Computed values

According to PBE0-D3(BJ), gaseous AsCl2(NEtMe) has a closest As-Cl separation between the central atom and its ligands of 2.180 Å, a longest As-Cl bond length, centre to ligand of 2.225 Å, an As-N bond distance, center to ligand of 1.804 Å, an IAO charge on the central As of 0.85 e and a QTAIM atomic charge q(As) at the central atom of 1.42 e.
At the ωB97X-D3(BJ) level, gaseous AsCl2(NEt2)⁺ (doublet, cation of: dichloro(diethylamino)arsine) (remark: the ion is at best metastable) shows a shortest central atom–ligand distance d(As–Cl) of 2.122 Å, a longest center-to-ligand As–Cl distance of 2.136 Å, an arsenic–nitrogen distance of 1.951 Å, a Cl–As–Cl valence angle of 101 degrees, a minimum bond angle θ(Cl–As–N) of 92 degrees and a ∠(Cl–As–N)_max of 98 degrees.